Calculated properties

* TiGe3O8 [P-4m2]: PET-OMAD-S (machine-learned potential) (remark: doubtful: the cell and its end members may not have kept one structure) mixing energy relative to TiO₂ and GeO₂ in the Fd3̄m structure -27.21 meV atom⁻¹